First-principles data

[r2SCAN+rVV10] In-Gd co-doped wurtzite AlN with 4.17% In and 4.17% Gd on the cation sites, zero external stress, random alloy modelled by one Al44In2Gd2N48 SQS: open-circuit longitudinal sound velocity along the c axis = 9.95 km s⁻¹
[HSE] Be-Sn co-doped wurtzite GaN with 12.5% Be and 12.5% Sn on the cation sites, zero external stress, random alloy modelled by one Ga36Be6Sn6N48 SQS (remark: not checked against measurements): open-circuit longitudinal sound velocity along the c axis = 7.82 km s⁻¹
[DFT-LDA] GaN (wurtzite), Hf content 6.25% of cation sites, compensating cation vacancies 2.08% of cation sites, zero external stress, random alloy modelled by one Ga44Hf3N48 SQS (remark: not checked against measurements): open-circuit longitudinal sound velocity along the c axis = 7.44 km s⁻¹
[r2SCAN+rVV10] wurtzite GaN with In on 50% of the cation sites, stress-free, one quasi-random Ga24In24N48 cell (remark: not checked against measurements): open-circuit longitudinal sound velocity along the c axis = 6.79 km s⁻¹
[HSE] wurtzite Al0.67Sc0.33N with 12.5% Zn on the cation sublattice compensated by V_N on 4.17% of N sites, zero external stress, random alloy modelled by one Al26Sc16Zn6N46 SQS: open-circuit longitudinal sound velocity along the c axis = 7.96 km s⁻¹
[GGA-PBEsol] wurtzite AlN doped with 8.33% Gd on the cation sites, (0001) film, +3% biaxial strain, one Al44Gd4N48 SQS (remark: not checked against measurements): open-circuit longitudinal sound velocity along the c axis = 8.78 km s⁻¹
[r²SCAN] AlN (wurtzite), Ge content 6.25% of cation sites, compensating cation vacancies 2.08% of cation sites, zero external stress, random alloy modelled by one Al44Ge3N48 SQS: open-circuit longitudinal sound velocity along the c axis = 10.69 km s⁻¹
[DFT-LDA] wurtzite Ga0.75Sc0.25N with In on 16.7% of the cation sites, stress-free, one quasi-random Ga28Sc12In8N48 cell (remark: not checked against measurements): open-circuit longitudinal sound velocity along the c axis = 6.87 km s⁻¹
[r²SCAN] Zn-Ti co-doped wurtzite GaN with 16.7% Zn and 16.7% Ti on the cation sites, (0001) film, 0% biaxial strain, one Ga32Zn8Ti8N48 SQS (remark: not checked against measurements): open-circuit longitudinal sound velocity along the c axis = 7.57 km s⁻¹
[r2SCAN+rVV10] Ca-Si co-doped wurtzite AlN with 8.33% Ca and 8.33% Si on the cation sites, (0001) film, -1% biaxial strain, one Al40Ca4Si4N48 SQS (remark: not checked against measurements): open-circuit longitudinal sound velocity along the c axis = 10.69 km s⁻¹
[r2SCAN+rVV10] wurtzite GaN doped with 33.3% In on the cation sites, (0001) film, -3% biaxial strain, one Ga32In16N48 SQS (remark: not checked against measurements): open-circuit longitudinal sound velocity along the c axis = 7.61 km s⁻¹
[HSE] Li-P co-doped wurtzite GaN with 12.5% Li and 12.5% P on the cation sites, zero external stress, random alloy modelled by one Ga36Li6P6N48 SQS (remark: not checked against measurements): open-circuit longitudinal sound velocity along the c axis = 7.50 km s⁻¹
[HSE] wurtzite GaN doped with 25% Sc on the cation sites, zero external stress, random alloy modelled by one Ga36Sc12N48 SQS (remark: not checked against measurements): open-circuit longitudinal sound velocity along the c axis = 7.41 km s⁻¹
[r2SCAN+rVV10] wurtzite ZnO doped with 8.33% Ca on the cation sites, (0001) film, 0% biaxial strain, one Zn44Ca4O48 SQS (remark: not checked against measurements): open-circuit longitudinal sound velocity along the c axis = 6.23 km s⁻¹
[DFT-LDA] P6_3mc ZnO, at zero stress (remark: not checked against measurements): open-circuit longitudinal sound velocity along the c axis = 6.58 km s⁻¹
[GGA-PBEsol] wurtzite AlN with Li on 8.33% of the cation sites and Ta on 8.33% of the cation sites, stress-free, one quasi-random Al40Li4Ta4N48 cell: open-circuit longitudinal sound velocity along the c axis = 8.04 km s⁻¹
[HSE] wurtzite GaN with 2.08% Be on the cation sublattice and 2.08% O on the anion sublattice, zero external stress, random alloy modelled by one Ga47BeN47O SQS (remark: not checked against measurements): open-circuit longitudinal sound velocity along the c axis = 8.18 km s⁻¹
[DFT-LDA] wurtzite AlN doped with 16.7% In on the cation sites, (0001) film, 0% biaxial strain, one Al40In8N48 SQS (remark: not checked against measurements): open-circuit longitudinal sound velocity along the c axis = 9.46 km s⁻¹
[r²SCAN] wurtzite Al0.75Sc0.25N with O on 6.25% of the anion sites and compensating vacancies on 2.08% of the cation sites, (0001) film at -1% biaxial strain, one quasi-random Al35Sc12N45O3 cell (remark: not checked against measurements): open-circuit longitudinal sound velocity along the c axis = 9.57 km s⁻¹
[GGA-PBEsol] Mg-Zr co-doped wurtzite AlN with 12.5% Mg and 12.5% Zr on the cation sites, zero external stress, random alloy modelled by one Al36Mg6Zr6N48 SQS: open-circuit longitudinal sound velocity along the c axis = 8.79 km s⁻¹
[r²SCAN] Li-B co-doped wurtzite ZnO with 25% Li and 25% B on the cation sites, zero external stress, random alloy modelled by one Zn24Li12B12O48 SQS (remark: not checked against measurements): open-circuit longitudinal sound velocity along the c axis = 5.44 km s⁻¹
[GGA-PBEsol] wurtzite GaN doped with 4.17% In on the cation sites, zero external stress, random alloy modelled by one Ga46In2N48 SQS (remark: not checked against measurements): open-circuit longitudinal sound velocity along the c axis = 7.83 km s⁻¹
[DFT-LDA] wurtzite GaN doped with 16.7% Sc on the cation sites, (0001) film, +2% biaxial strain, one Ga40Sc8N48 SQS (remark: not checked against measurements): open-circuit longitudinal sound velocity along the c axis = 7.24 km s⁻¹
[r2SCAN+rVV10] Be-Ge co-doped wurtzite AlN with 16.7% Be and 16.7% Ge on the cation sites, zero external stress, random alloy modelled by one Al32Be8Ge8N48 SQS: open-circuit longitudinal sound velocity along the c axis = 10.35 km s⁻¹
[r²SCAN] P6_3mc GaN, (0001) film, biaxial in-plane strain of +3% (remark: not checked against measurements): open-circuit longitudinal sound velocity along the c axis = 7.76 km s⁻¹
[GGA-PBEsol] Mg-Ta co-doped wurtzite GaN with 33.3% Mg and 16.7% Ta on the cation sites, zero external stress, random alloy modelled by one Ga24Mg16Ta8N48 SQS (remark: not checked against measurements): open-circuit longitudinal sound velocity along the c axis = 6.01 km s⁻¹
[DFT-LDA] Li-Y co-doped wurtzite ZnO with 16.7% Li and 16.7% Y on the cation sites, zero external stress, random alloy modelled by one Zn32Li8Y8O48 SQS (remark: not checked against measurements): open-circuit longitudinal sound velocity along the c axis = 5.95 km s⁻¹
[HSE] In-La co-doped wurtzite AlN with 8.33% In and 8.33% La on the cation sites, zero external stress, random alloy modelled by one Al40In4La4N48 SQS: open-circuit longitudinal sound velocity along the c axis = 9.08 km s⁻¹
[r²SCAN] Zn-Zr co-doped wurtzite GaN with 8.33% Zn and 8.33% Zr on the cation sites, (0001) film, 0% biaxial strain, one Ga40Zn4Zr4N48 SQS (remark: not checked against measurements): open-circuit longitudinal sound velocity along the c axis = 7.54 km s⁻¹
[r2SCAN+rVV10] wurtzite AlN with Mg on 16.7% of the cation sites and Hf on 16.7% of the cation sites, (0001) film at -3% biaxial strain, one quasi-random Al32Mg8Hf8N48 cell (remark: not checked against measurements): open-circuit longitudinal sound velocity along the c axis = 8.23 km s⁻¹
[HSE] wurtzite AlN with 12.5% Be on the cation sublattice compensated by V_N on 4.17% of N sites, zero external stress, random alloy modelled by one Al42Be6N46 SQS: open-circuit longitudinal sound velocity along the c axis = 10.89 km s⁻¹
[r²SCAN] Mg-Ta co-doped wurtzite AlN with 16.7% Mg and 8.33% Ta on the cation sites, (0001) film, -3% biaxial strain, one Al36Mg8Ta4N48 SQS (remark: not checked against measurements): open-circuit longitudinal sound velocity along the c axis = 9.56 km s⁻¹